At the rev-vdW-DF2//r2SCAN+rVV10 level, tricarbonyl(trimethylenemethane)ruthenium adsorbed on a full inhibitor layer of 1,2,4-triazole (bound by triazole + OH* → C2H2N3* + H2O; 3.4 per nm²), less one molecule per cell, on amorphous SiO2 with 4.1 OH/nm² (1.45 nm² cell) (remark: not checked against measurements; one patch of a glass that a learned potential made; the slab has a lower form) shows a molecular adsorption energy (negative if bound) of -0.61 eV.
At the rev-vdW-DF2//r2SCAN+rVV10 level, MoCl5 adsorbed on a full inhibitor layer of bis(dimethylamino)dimethylsilane (bound by SiMe2(NMe2)2 + H* → SiC4H12N* + C2H7N; 2.0 per nm²), less one molecule per cell, on amorphous TiO2 with 4.1 OH/nm² (1.46 nm² cell) (remark: not checked against measurements; one patch of a glass that a learned potential made) shows a molecular adsorption energy (negative if bound) of -1.27 eV.
At the optB88-vdW//r2SCAN+rVV10 level, tetrakis(dimethylamido)hafnium adsorbed on a full inhibitor layer of hexamethyldisilazane (bound by SiMe3(NHSiMe3) → Si2C6H18N* + ½ H2; 2.0 per nm²) on clean (110) surface of tungsten (1.48 nm² cell) (remark: not checked against measurements) shows a molecular adsorption energy (negative if bound) of -0.79 eV.
According to r2SCAN+rVV10, tetrakis(dimethylamido)titanium adsorbed on a full inhibitor layer of aniline (bound by aniline → C6H6N* + ½ H2; 1.9 per nm²), less one molecule per cell, on clean (0001) surface of ruthenium (1.57 nm² cell) (remark: not checked against measurements) has a molecular adsorption energy (negative if bound) of -2.81 eV.